DFT results

With Boltzmann equation in r2SCAN, we obtain for KBa3Sn5SbO16 (P2_1/m, #11) (temperature: 300) an average κL at 300 K (BTE, r2SCAN) of 3.51 W m-1 K-1, a r2SCAN phonon thermal conductivity κph in the direction of poorest heat conduction at 300 K of 1.62 W m-1 K-1, a r2SCAN anisotropy ratio (max/min) of the lattice thermal conductivity κL at 300 K of 3.1 and a r2SCAN average phonon linewidth-to-frequency ratio at 300 K of 2.0 %.
With r2SCAN+rVV10, we obtain for Tl2TiO3 (Pnma, #62) a bulk modulus B0 of 34 GPa.
Calculations on the (100) YWO3N surface (P4_1, #76) with DFT (r2SCAN) yield a γ_surf of 1.38 J/m^2.
With AMSET without the carriers' screening of phonons (r2SCAN's bands fitted to HSE06's, with spin-orbit coupling), we obtain for Au4WO5 (I4, #79) (temperature: 600, bands: hse06, carriers: holes, doping: 19) a μp at 600 K from AMSET of 8 cm²/(V s), an AMSET-calculated p-type mobility at 600 K along the axis with the second-highest mobility of 7 cm²/(V s), a relative contribution of polar optical phonons to hole scattering in the pure crystal at 600 K of 74 %, an inverse hole lifetime due to polar phonons in the impurity-free crystal at 600 K of 123.0 per ps, a hole drift mobility μ computed using AMSET at a carrier density of 10¹⁹ cm⁻³ and 600 K of 7 cm²/(V s) and a hole conductivity σp from AMSET (10¹⁹ holes/cm³, 600 K) of 11 S/cm.
Calculations on CaIn2SbAs (P-3m1) with HSE06+D3 yield a theoretical direct gap Eg^dir of 0.35 eV, a mass density of 5.54 g/cm³ and an energy relative to competing phases of 23 meV atom⁻¹.
Calculations on ordered Sn0.5Ge0.5Se2 (P4_122, #91) (temperature: 900, bands: hse06, carriers: holes, doping: 19) with phonons at Γ and the response to a field (r2SCAN) yield a static dielectric constant εs (AMSET input) of 19.0 and an effective polar optical phonon energy of 24 meV.
Calculations on Nb2PdTe6 (C2/m, #12) (spin-orbit: if heavy) with Eliashberg theory (on r2SCAN's linear response, with PBEsol's spin-orbit correction) yield an intrinsic coherence length ξ0 (r²SCAN, SOC-corrected where applicable) of 103 nm and a λ × mean-squared phonon energy from r2SCAN (SOC correction included, if any) of 78 meV².
Calculations on olivine Li2ZnBr4 with r2SCAN+rVV10 yield a net magnetic moment μ of 0.00 Bohr magnetons per atom.
Calculations on CuBS2 (P-4m2, #115) with DFT (r2SCAN) yield a formation energy from the elements of -0.35 eV/atom.
Calculations on rock-salt PbTe (Fm-3m) with hybrid DFT (HSE06) yield a theoretical direct gap Eg^dir of 1.16 eV. Measurements on it find a smallest direct gap of 0.32 eV (rocksalt, 300 K, direct).
Calculations on Sn3TeSe2 (Pnma, #62) with r2SCAN+rVV10 yield a formation energy from the elements of -0.40 eV/atom.
With DFT (r2SCAN), we obtain for CaInF3 (R-3c, #167) a net magnetic moment μ of 0.00 Bohr magnetons per atom.